Simulation summary

compound	symmetry	case	theory	remark	work function [eV]
GST-124	-	Pb_Sb (site 2 of 2) in a sheet, 12.5% Pb-doped	LDA	doubtful	5.1
GeSi5Ta3	-	thin (001)-oriented layer, film thickness ca. 13 Å, {0001} surface in the underlying hexagonal setting	PBE	-	4.2
BeNi	-	thin (110)-oriented layer, thickness of about 11 Å, with substitution of the outermost Be by Ga	optB88-vdW	-	4.3
Cu2Al3	P-3m1	(10-10) surface, 7.2 Å film	PBE	-	4.4